When a 2D sheet of Be$_{2}$H$_{3}$BO$_{5}$ [P1] (1 layer) is calculated with rVV10, the average electron effective mass is 0.92 m0.
We ran HISS on a 2D sheet of Re2SSeTe2 [P-1, #2] (1 layer) and found that its average electron effective mass is 1.15 m0.
We ran r²SCAN+D3(BJ) on AgNCO [P2$_{1}$/m] and found that its average electron effective mass is 1.59 m0.
When K$_{2}$MgGeSe$_{4}$ [I-42m] is calculated with SCAN, the average electron effective mass is 0.60 m0.
When CaMgMo$_{2}$O$_{8}$ [P2] is calculated with PBEsol (remark: doubtful), the average electron effective mass is 4.53 m0.
When ordered Ba$_{0.5}$Sr$_{0.5}$HfO$_{3}$ [Pm] is calculated with SCAN, the average electron effective mass is 0.54 m0.
When Sc2AsPO6 [R3m] is calculated with PBEsol (remark: doubtful), the average electron effective mass is 2.36 m0.
When a 2D sheet of Hf$_{2}$TiSnS$_{8}$ [C2/m] (1 layer) is calculated with HISS, the average electron effective mass is 0.37 m0.
We ran r²SCAN+D3(BJ)-ATM on InAlTe$_{3}$ [Cmc2$_{1}$] and found that its average electron effective mass is 0.52 m0.
When Ag$_{6}$AsPSe$_{8}$ [Pm] is calculated with TASK, the average electron effective mass is 0.27 m0.
We ran vdW-DF on a 2D sheet of ZrSSe [P2/m] (4 layers) and found that its average electron effective mass is 0.42 m0.
When Cd$_{3}$MgS$_{4}$ [Cm] is calculated with r2SCAN, the average electron effective mass is 0.19 m0.
We ran r²SCAN+rVV10 on Li4Sr4BiSb3 [I4mm] (remark: doubtful) and found that its average electron effective mass is 0.53 m0.
When KLiAgVO$_{4}$ [I-4] is calculated with LAK, the average electron effective mass is 1.54 m0.
We ran PBEsol on Ca$_{2}$YLu$_{3}$O$_{8}$ [Cm] and found that its average electron effective mass is 0.75 m0.
When a 2D sheet of WTe$_{2}$ [P-6m2] (3 layers) is calculated with r²SCAN+rVV10, the average electron effective mass is 0.30 m0.
We ran PBEsol on AgAuAl$_{2}$STe$_{3}$ [P1] and found that its average electron effective mass is 0.09 m0.
When MgIn$_{2}$Po$_{4}$ [I-42m] is calculated with HISS, the average electron effective mass is 0.07 m0.
When ZnBi$_{2}$F$_{12}$ [P-1] is calculated with BEEF-vdW, the average electron effective mass is 0.80 m0.
We ran r²SCAN+D4 on a 2D sheet of SbSeCl [R-3m] (5 layers) and found that its average electron effective mass is 0.20 m0.
We ran PBEsol on CaMgSe$_{2}$ [Amm2] and found that its average electron effective mass is 0.25 m0.
When a 2D sheet of GaAlS$_{3}$ [Cmc2$_{1}$] (1 layer) is calculated with PBEsol+D3, the average electron effective mass is 0.32 m0.
When a 2D sheet of CoSeBr [C2/m] (2 layers) is calculated with rVV10, the average electron effective mass is 0.43 m0.
When Cu$_{3}$AgZn$_{2}$Si$_{2}$S$_{8}$ [C2] is calculated with AM05, the average electron effective mass is 0.22 m0.